When Si substituting for Bi in KBiF6 (P42/mcm) (1 in 4) is calculated with GGA-PBEsol, the lattice parameter along the a axis is 5.294 Å, the c-axis length is 9.877 Å, the average distance from the impurity site to the 6 nearest atoms is 1.698 Å and the per-atom volume change ΔV/V0 is -3.048 %.
When an Ag_Y center in CsCl-type YMg (1 in 16) is calculated with r2SCAN meta-GGA, the lattice parameter along the a axis is 3.787 Å, the average distance from the impurity site to the 8 nearest atoms is 3.116 Å and the per-atom volume change ΔV/V0 is -1.792 %.
We ran GGA-PBEsol on In2S2Se (Cc) and found that its lattice parameter along the a axis is 11.55 Å, its b lattice parameter is 6.703 Å, its c-axis length is 7.047 Å and its conventional-cell β is 122.0 deg.
We ran GGA-PBE on a Si_P center (next to 3 Al and 1 In) in AlIn2P2As (P3m1, #156) (1 in 8) and found that its lattice parameter along the a axis is 4.146 Å, its c-axis length is 10.30 Å, its average distance from the impurity site to the 4 nearest atoms is 2.505 Å and its per-atom volume change ΔV/V0 is 0.614 %.
When MoReS4 (Cm) is calculated with PBE+D3(BJ), the lattice parameter along the a axis is 12.15 Å, the b lattice parameter is 3.119 Å, the c-axis length is 5.461 Å, the D_calc is 6.662 g cm⁻³, the nearest-neighbor distance averaged over all atoms is 2.386 Å and the conventional-cell β is 98.71 deg.
We ran GGA-PBEsol on Mn substituting for W in WGe2 (I4/mmm) (1 in 9) and found that its lattice parameter along the a axis is 3.296 Å, its c-axis length is 8.178 Å, its average distance from the impurity site to the 10 nearest atoms is 2.676 Å and its per-atom volume change ΔV/V0 is -0.874 %.
We ran r2SCAN meta-GGA on ordered Si2.5Ge0.5C2 (Imm2, #44) and found that its lattice parameter along the a axis is 3.156 Å, its b lattice parameter is 16.43 Å and its c-axis length is 4.596 Å.
When a Fe_Co center in Al2CoRu (R-3m, #166) (1 in 8) is calculated with r2SCAN meta-GGA, the lattice parameter along the a axis is 4.127 Å, the c-axis length is 20.20 Å, the average distance from the impurity site to the 14 nearest atoms is 2.701 Å and the per-atom volume change ΔV/V0 is 0.642 %.
When a Li_Zn center (next to 3 S and 1 Se) in ordered ZnS0.5Se0.5 (P3m1, #156) (12.5% Li) is calculated with GGA-PBE, the lattice parameter along the a axis is 3.915 Å, the c-axis length is 6.536 Å, the average distance from the impurity site to the 4 nearest atoms is 2.422 Å and the per-atom volume change ΔV/V0 is -0.441 %.
We ran GGA-PBE on a Cd_Ga center (3-fold site) in Ga2CS (P3m1, #156) (under +2% of biaxial strain in the (0001) plane (on the ordered crystal's own axes), 5.56% Cd) and found that its lattice parameter along the a axis is 3.607 Å, its c-axis length is 6.236 Å, its average distance from the impurity site to the 3 nearest atoms is 2.289 Å and its per-atom volume change ΔV/V0 is 0.758 %.
When Al (C2/m, #12) is calculated with GGA-PBE, the lattice parameter along the a axis is 4.938 Å, the b lattice parameter is 2.848 Å, the c-axis length is 2.866 Å, the D_calc is 2.719 g cm⁻³, the nearest-neighbor distance averaged over all atoms is 2.848 Å and the mean separation ⟨d⟩ between aluminum and its 12 closest neighbors is 2.856 Å. Experiment gives Al (Fm-3m) a density of 2.6989 g/cm³ (99.996% pure).
We ran DFT-LDA on a (10-10) film of TaN (about 7 Å thick) and found that its lattice parameter along the a axis is 2.876 Å, its b lattice parameter is 5.148 Å, its nearest-neighbor distance averaged over all atoms is 2.063 Å and its vertical distance between the top and bottom atoms is 5.557 Å.